DFT results

crystal; symmetry; functional; bulk modulus [GPa]
Sc3Ni2AuSiSb2; P3m1; DFT (r2SCAN); 112
NaMnSe2; R-3m; DFT (r2SCAN); 47